Calculated properties

## CsN$_2$ (space group #139)
r²SCAN results
wavenumber of the lowest-lying optical phonon at the Brillouin zone centre (negative if imaginary): 156.0 cm⁻¹

## CdZnSe$_2$ (space group #115)
r²SCAN results
wavenumber of the lowest-lying optical phonon at the Brillouin zone centre (negative if imaginary): 53.61 cm⁻¹

## Ta$_2$O$_5$ (space group #65), +1% uniaxial strain along [010]
GGA-PBEsol results
wavenumber of the lowest-lying optical phonon at the Brillouin zone centre (negative if imaginary): 31.73 cm⁻¹

## YSc$_2$InN$_4$ (space group #10), +1% uniaxial strain along [001], other dimensions held
GGA-PBE results
wavenumber of the lowest-lying optical phonon at the Brillouin zone centre (negative if imaginary): 106.9 cm⁻¹